Calculations on IrPdRe6 (space group P-6m2) with r²SCAN yield a volume-normalized absorption cross section of a small nanosphere in water (400–700 nm) of 6.6 μm²/μm³ and a volume-normalized absorption cross section of a small nanosphere in water (700–1350 nm) of 3.8 μm²/μm³.

With r²SCAN, we obtain for Ge2PrRu2 (space group I4/mmm) a second-order elastic constant C11 of 235 GPa, a second-order elastic constant C12 of 103 GPa, a second-order elastic constant C13 of 83.6 GPa, a second-order elastic constant C33 of 187 GPa, a second-order elastic constant C44 of 67.5 GPa and a second-order elastic constant C66 of 92.7 GPa.

With r²SCAN, we obtain for MgAlF6 (space group Fm-3m) a magnetization of 0.11 T and an electron spin polarisation at εF of -100 %.

Calculations on As3Pd5Sr2 (space group Ibam) with r²SCAN yield an E_f of -0.8 eV per atom.

Calculations on RhRuTa2 (space group I4/mmm) with r²SCAN yield a rigidity modulus of 64.1 GPa, a Young's modulus E of 178 GPa, a Poisson's ratio ν of 0.39, a density of 14.9 g/cm³, a bulk modulus (K) of 260 GPa and a universal anisotropy factor AU of 0.36.

With r²SCAN, we obtain for EuSn(PO4)2 (space group C2/m) an average net Bader charge per Eu atom of 1.73 e, an average net Bader charge per Sn atom of 2.72 e, an average net Bader charge per P atom of 3.88 e and an average net Bader charge per O atom of -1.53 e.

With HSE, we obtain for BaMgVF7 (space group P21/c) a computed Eg of 3.7 eV.

With r²SCAN+U, we obtain for F4H2Mn (space group Fddd) an E_f of -2.2 eV per atom.